DFT results

With HSE, we obtain for ZnCu<sub>8</sub>Ca<sub>7</sub>O<sub>16</sub> in No. 115 a net magnetic moment μ of 0.0 μB per atom.

With r²SCAN, we obtain for Ir<sub>3</sub>SrO<sub>6</sub> in No. 12 (remark: the magnetic order is undecided) a net magnetic moment μ of 0.1 μB per atom.

Calculations on Pb12Ti11TcO35F in P4mm with r²SCAN yield a net magnetic moment μ of 0.0 μB per atom.

With r²SCAN, we obtain for AuLa<sub>2</sub>KO<sub>5</sub> in No. 127 a net magnetic moment μ of 0.0 μB per atom.

Calculations on YBa<sub>2</sub>LiH<sub>4</sub>O<sub>2</sub> in No. 139 with r²SCAN yield a net magnetic moment μ of 0.0 μB per atom.

With r²SCAN, we obtain for CdNi in No. 63 a net magnetic moment μ of 0.0 μB per atom.

Calculations on Pt<sub>4</sub>LiCs<sub>7</sub>Br<sub>8</sub>Cl<sub>16</sub> in No. 35 with HSEsol yield a net magnetic moment μ of 0.0 μB per atom.

Calculations on Al<sub>2</sub>YLuO<sub>6</sub> in No. 31 with r²SCAN yield a net magnetic moment μ of 0.0 μB per atom.